[r2SCAN meta-GGA] Zr2S3Se, sheet, +0.8% biaxial strain in its plane (remark: doubtful): electron effective mass = 3.31 electron masses
[DFT (PBEsol)] ScGe2NbO8 [I-4], under uniaxial strain of +2% in the [001] direction, other dimensions fixed (remark: doubtful): electron effective mass = 1.72 electron masses
[DFT (PBEsol)] Ag3SnP7 [P21/m] (remark: doubtful): electron effective mass = 0.31 electron masses
[r2SCAN meta-GGA] BaAl2TiO6 [P4/mmm]: electron effective mass = 1.00 electron masses
[DFT (PBE)] SnGe2STe2 [Cm], +2% uniaxial strain along [010]: electron effective mass = 0.35 electron masses
[DFT-LDA] SiO2 [P1]: electron effective mass = 2.91 electron masses; vs measured: SiO2 (amorphous): electron mass 0.5 m_e (film, tunnelling effective mass, thermally grown thin oxide, Fowler-Nordheim tunnelling)
[PW91] half-Heusler TiNiSi: electron effective mass = 0.90 electron masses
[DFT (PBEsol)] Zn3S2Se [P3m1]: electron effective mass = 0.14 electron masses
[DFT (PBEsol)] HfTiO4 [C2/m], under uniaxial strain of +3% in the [010] direction, other dimensions fixed: electron effective mass = 0.83 electron masses
[DFT (PBE)] AuCl, two-dimensional crystal, constrained to the AuBr lattice: electron effective mass = 2.70 electron masses
[DFT (PBEsol)] MgCdZn2O4 [Cm]: electron effective mass = 0.16 electron masses
[RPBE+D3] MgCdZn2Te4 [Pm]: electron effective mass = 0.11 electron masses